V$_{3}$MnFe$_{2}$C (#227) by PBEsol → resistivity of a square wire of width 8 nm at 300 K 187.8 μΩ·cm